DFT results

CuAgCoBr4 (I-4, #82) by GGA-PBEsol -> magnetic moment per atom 0.43 μB/atom
Cs3CuF6 (P-1), at 4 GPa by HLE17 -> magnetic moment per atom 0.20 μB/atom
Gd2Si2O7 (C2/m), +0.75% biaxial strain in the (100) plane by r2SCAN+SOC -> magnetic moment per atom 1.27 μB/atom
Co4AlSi3 (Im-3m, #229) by HSE -> magnetic moment per atom 0.42 μB/atom
SrFe2Sb2 (P-3m1, #164) by DFT-LDA -> magnetic moment per atom 0.84 μB/atom
Cr7Ir (I4/mmm, #139) by DFT-LDA (remark: doubtful: the run may have ended in a false, metastable or unconverged electronic or spin state) -> magnetic moment per atom 0.00 μB/atom
CaInVF6 (P312, #149) by DFT-LDA -> magnetic moment per atom 0.22 μB/atom
NiSnO3 (R-3, #148), -2.25% strain applied along the [11-20] axis by MGGAC -> magnetic moment per atom 0.40 μB/atom
InMnGaF6 (P312, #149), (0001) plane strained biaxially by +3%, remaining dimensions unchanged by HSE -> magnetic moment per atom 0.56 μB/atom
Cs2KMoBrF5 (I4mm, #107), biaxially strained by -3% in the (001) plane by HSE -> magnetic moment per atom 0.30 μB/atom
Zr2VAl3 (R-3m, #166), +1.2% strain applied along the [0001] axis by GGA-PBEsol -> magnetic moment per atom 0.06 μB/atom
Sr2CoO2Cl2 (I4/mmm) by r²SCAN -> magnetic moment per atom 0.39 μB/atom
PtNi5 (P-6m2, #187), (0001) plane strained biaxially by +1.5%, remaining dimensions unchanged by GGA-PBEsol -> magnetic moment per atom 0.63 μB/atom
ScMnPt2 (I4/mmm, #139), at the lattice parameters of TiMnPt2 by HSE -> magnetic moment per atom 1.13 μB/atom
Heusler MnCo2Sb (Fm-3m, #225) by TM -> magnetic moment per atom 1.50 μB/atom
RuAgBi2O6 (R3) by GGA-PBEsol -> magnetic moment per atom 0.05 μB/atom